Calculated properties

Compound	Case	Functional	Remark	Absolute IR intensity A per cell (E-field perpendicular to the surface) [km/mol]
bare Si(100), with buckled dimers (p(2×2))	band of the antisymmetric C-H stretch of CH3 bonded to N (mixed with the antisymmetric C-H stretch of CH3 bonded to C; the higher in wavenumber of 2 such; 6 modes per cell) at the reacting site after the step Hf(NEtMe)4 → Hf(NEtMe)3* + NEtMe*, 1.2 nm² cell	DFT-PBEsol	not checked against measurements; the product may have lower forms	13
α-cristobalite SiO2(101) with 4.9 single silanols per nm²	band of the bend of OH bonded to Si (the higher in wavenumber of 2 such; one mode per cell) at the reacting site after the step O-HfCl3* + N2H4 → O-HfCl2(NHNH2)* + HCl (earlier: HfCl4 binds at O-H and loses Cl as HCl), 1.6 nm² cell	r2SCAN+rVV10	not checked against measurements; the product may have lower forms	0.2